When triclinic NaSr2Si3O8(OH) in P-1, No. 2 is calculated with TASK, the theoretical TASK lowest direct band gap minus fundamental band gap is 0.02 eV.
We ran TASK on monoclinic Li2ZnSnS4 in Pc, No. 7 and found that its theoretical TASK lowest direct band gap minus fundamental band gap is 0.00 eV.
We ran TASK on K2Ti2O5 in C2/m and found that its theoretical TASK lowest direct band gap minus fundamental band gap is 0.01 eV.
When AsO2 in Pnma is calculated with TASK, the theoretical TASK lowest direct band gap minus fundamental band gap is 0.09 eV.
We ran TASK on orthorhombic KCu2NbS4 in Ama2, No. 40 and found that its theoretical TASK lowest direct band gap minus fundamental band gap is 0.05 eV.
We ran TASK on trigonal BaGeTeO6 in P312, No. 149 and found that its theoretical TASK lowest direct band gap minus fundamental band gap is 0.16 eV.
When rhombohedral LaOF is calculated with TASK, the theoretical TASK lowest direct band gap minus fundamental band gap is 0.00 eV.
We ran TASK on tetragonal Ba3Hf2O7 in I4/mmm, No. 139 and found that its theoretical TASK lowest direct band gap minus fundamental band gap is 0.06 eV.
When Ca3UN4 in I4/mmm is calculated with TASK, the theoretical TASK lowest direct band gap minus fundamental band gap is 0.05 eV.